Task: estimate the r²SCAN result for rhombohedral AgCa₂N (space group No. 160).
Answer: mean Bader basin volume (Ca) 13.9 Å³, mean Bader basin volume (Ag) 34.0 Å³ and mean Bader basin volume (N) 20.3 Å³

Q: What does r²SCAN give for trigonal BrH₃Sr₂ (space group No. 164)?
A: The mean Bader basin volume (Sr) is 18.6 Å³, the mean Bader basin volume (H) is 11.5 Å³ and the mean Bader basin volume (Br) is 37.0 Å³.

Q: What does r²SCAN give for ErFe6Ga6 (space group Immm)?
A: The mean Bader basin volume (Er) is 14.8 Å³, the mean Bader basin volume (Fe) is 12.7 Å³ and the mean Bader basin volume (Ga) is 15.4 Å³.

Task: estimate the r²SCAN result for monoclinic Cu₃Ni (space group No. 10).
Answer: mean Bader basin volume (Ni) 11.4 Å³ and mean Bader basin volume (Cu) 11.1 Å³

Task: estimate the r²SCAN+rVV10 result for rhombohedral Al₂Br₈GaK (space group No. 148).
Answer: mean Bader basin volume (K) 25.2 Å³, mean Bader basin volume (Ga) 24.9 Å³, mean Bader basin volume (Al) 5.3 Å³ and mean Bader basin volume (Br) 40.7 Å³

Q: What does r²SCAN+U give for triclinic Fe₃F₈·2H₂O (space group No. 2)?
A: The mean Bader basin volume (Fe) is 8.0 Å³, the mean Bader basin volume (O) is 18.4 Å³, the mean Bader basin volume (H) is 1.8 Å³ and the mean Bader basin volume (F) is 14.6 Å³.

Q: What does r²SCAN+rVV10 give for HfP2S6 (space group Fdd2)?
A: The mean Bader basin volume (Hf) is 12.3 Å³, the mean Bader basin volume (P) is 10.8 Å³ and the mean Bader basin volume (S) is 32.9 Å³.

Q: What does r²SCAN give for hexagonal CoGa₃Nb₂ (space group No. 194)?
A: The mean Bader basin volume (Nb) is 15.8 Å³, the mean Bader basin volume (Co) is 13.5 Å³ and the mean Bader basin volume (Ga) is 14.1 Å³.

Task: estimate the r²SCAN+rVV10 result for monoclinic C₈H₂₀N₂O₉ (space group No. 15).
Answer: mean Bader basin volume (C) 7.2 Å³, mean Bader basin volume (H) 4.5 Å³, mean Bader basin volume (O) 16.8 Å³ and mean Bader basin volume (N) 12.9 Å³

Q: What does r²SCAN give for orthorhombic NaNiPu₂S₄ (space group No. 63)?
A: The mean Bader basin volume (Na) is 10.7 Å³, the mean Bader basin volume (Ni) is 13.2 Å³, the mean Bader basin volume (Pu) is 19.8 Å³ and the mean Bader basin volume (S) is 28.8 Å³.

Q: What does r²SCAN+rVV10 give for monoclinic Br₄OsY₄ (space group No. 15)?
A: The mean Bader basin volume (Y) is 17.2 Å³, the mean Bader basin volume (Os) is 38.2 Å³ and the mean Bader basin volume (Br) is 35.1 Å³.

Task: estimate the r²SCAN result for Ni3RhIr (space group P-1).
Answer: mean Bader basin volume (Ni) 10.3 Å³, mean Bader basin volume (Rh) 13.9 Å³ and mean Bader basin volume (Ir) 15.8 Å³

Q: What does r²SCAN give for orthorhombic BPd₃Zn (space group No. 65)?
A: The mean Bader basin volume (Pd) is 16.5 Å³, the mean Bader basin volume (Zn) is 12.5 Å³ and the mean Bader basin volume (B) is 6.3 Å³.

Task: estimate the r²SCAN result for Mg3Ni2Ga2 (space group Pbcm).
Answer: mean Bader basin volume (Mg) 6.6 Å³, mean Bader basin volume (Ni) 22.3 Å³ and mean Bader basin volume (Ga) 24.8 Å³

Q: What does r²SCAN give for monoclinic C₃Mo₂Si₃Ti₄ (space group No. 15)?
A: The mean Bader basin volume (Ti) is 9.1 Å³, the mean Bader basin volume (Mo) is 13.4 Å³, the mean Bader basin volume (Si) is 18.6 Å³ and the mean Bader basin volume (C) is 11.2 Å³.

Q: What does r²SCAN give for monoclinic GeSb₂Sc₆Se₃ (space group No. 12)?
A: The mean Bader basin volume (Sc) is 11.8 Å³, the mean Bader basin volume (Ge) is 31.6 Å³, the mean Bader basin volume (Sb) is 36.0 Å³ and the mean Bader basin volume (Se) is 31.0 Å³.